Simulation summary

PBEsol run on amorphous SiO2 with 4.1 OH per nm², band of the Si-O stretch of O bonded to Hf and Si (mixed with the symmetric Hf-O stretch of O bonded to Hf and Si; the higher in wavenumber of 2 such; one mode per cell) at the reacting site after the step O-H* + O-HfI3* → (O)2HfI2* + HI (earlier: HfI4 binds at O-H and loses I as HI), 1.5 nm² cell (remark: not checked against measurements; one small patch, and a learned potential made the glass; the product may have lower forms) finished: IR band intensity per simulation cell (electric field along the surface normal) = 390 km/mol
rev-vdW-DF2 run on bare Ir(111), band of the Ir-O stretch of O bonded to Ir and Mo (one mode per cell) at the reacting site after the step MoOCl4 → MoOCl3* + Cl*, 1.0 nm² cell (remark: not checked against measurements; the product may have lower forms) finished: IR band intensity per simulation cell (electric field along the surface normal) = 14 km/mol
r²SCAN+rVV10 run on Si (001) (2×1 phase, H-capped elsewhere), band of the symmetric As-H stretch of AsH2 bonded to Ge (one mode per cell) at the reacting site after the step AsH3(g) → AsH2* + H* (at the two atoms of one dimer (bare Ge and bare Ge)), lateral cell size 2.4 nm² (remark: not checked against measurements; the product may have lower forms) finished: IR band intensity per simulation cell (electric field along the surface normal) = 0.0 km/mol
r²SCAN+rVV10 run on (-111) facet of monoclinic HfO2 hydroxylated to 2.3 terminal and 2.3 bridging OH sites per nm², band of the bend of OH bonded to two Hf (the lower in wavenumber of 2 such; 2 modes per cell) at the reacting site after the step O-H* + MoOCl4 → O-MoOCl3* + HCl, lateral cell size 1.3 nm² (remark: not checked against measurements; other bonds also changed, which the equation doesn't show; the product may have lower forms; less sure, as it couples to atoms that were held) finished: IR band intensity per simulation cell (electric field along the surface normal) = 17 km/mol
PBEsol run on (0001)-oriented β-Si3N4 with 6.0 NH2 and 6.0 NH surface species per nm², band of the C-H stretch of CH3 bonded to N (one mode per cell) at the reacting site after the step N-Hf(NH2)(NEtMe)2* + NH3 → N-Hf(NH2)2(NEtMe)* + HNEtMe (earlier: Hf(NEtMe)4 binds at N-H and loses NEtMe as HNEtMe, then NH3 replaces the grafted group's NEtMe with NH2, releasing HNEtMe), lateral cell size 1.5 nm² (remark: not checked against measurements; the product may have lower forms; rough, from few k-points) finished: infrared intensity per cell, sum of the two in-plane polarizations = 2.5 km/mol
PBEsol run on bare Mo(110), band of the symmetric Mo-N stretch of N bonded to two C and two Mo (mixed with the motion of the slab's own bonds; one mode per cell) at the reacting site before the step NMe2* + H* → HNMe2 (earlier: HNMe2 dissociates at a bond to H), 1.1 nm² cell (remark: not checked against measurements) finished: IR band intensity per simulation cell (electric field along the surface normal) = 1.7 km/mol
PBEsol run on bare ruthenium (0001) substrate, band of the symmetric Ru-Ti stretch of Ti bonded to two Cl and four Ru (mixed with the symmetric Ti-Cl stretch of Cl bonded to Ru and Ti; one mode per cell) at the reacting site before the step TiCl2* → TiCl* + Cl* (earlier: TiCl4 dissociates at its bond to Cl, then the fragment gives Cl to the face), lateral cell size 1.0 nm² (remark: not checked against measurements) finished: IR band intensity per simulation cell (electric field along the surface normal) = 9.3 km/mol
PBEsol run on a-InGaZnO4 terminated by OH at an areal density of 6.9 nm⁻², band of the O-H stretch of hydrogen-bonded OH bonded to In and Zn (one mode per cell) at the reacting site after the step O-H* + O-AlMe2* → (O)2AlMe* + CH4 (earlier: AlMe3 monomer binds at O-H and loses Me as CH4), lateral cell size 1.2 nm² (remark: not checked against measurements; one small patch, and a learned potential made the glass; another conformer than in r2SCAN+rVV10; the product may have lower forms) finished: IR band intensity per simulation cell (electric field along the surface normal) = 8.0 km/mol
r²SCAN+rVV10 run on hydroxylated α-Al2O3(0001) slab bearing 15.3 bridging OH per square nanometer of surface, band of the skeletal bend at C bonded to three C and Ru (the higher in wavenumber of 2 such; one mode per cell) at the reacting site after the step Ru(dmbd)(CO)3 → Ru(dmbd)(CO)2* + CO (dmbd = 2,3-dimethylbutadiene), lateral cell size 1.4 nm² (remark: not checked against measurements; the product may have lower forms) finished: IR band intensity per simulation cell (electric field along the surface normal) = 0.1 km/mol
PBEsol run on germanium (100)-(2×1) surface with one OH group and one hydrogen atom per dimer and the groups lined up on one side of the row, band of the symmetric C-H stretch of CH3 bonded to Si (3 modes per cell) at the reacting site after the step O-H* + SiMe3(NMe2) → O-SiMe3* + HNMe2, lateral cell size 1.3 nm² (remark: not checked against measurements; the product may have lower forms) finished: IR band intensity per simulation cell (electric field along the surface normal) = 1.5 km/mol